Compound  Symmetry  Case  Theory  Remark  Result
LaAgMo2O8  I-4  at 15 gigapascals  DFT (r2SCAN)  -  change in volume -12.63 %
BaIr2Ni  R3m  -  DFT-PBEsol  without LO-TO splitting  highest zone-center phonon 241 cm-1
SnNbGe2  Pmc21  -  DFT-PBEsol  without LO-TO splitting  highest zone-center phonon 261 cm-1
TiNiCuAl  F-43m  (001) biaxial strain, ε = +0.5%  optB86b-vdW  -  volume 13 Å³/atom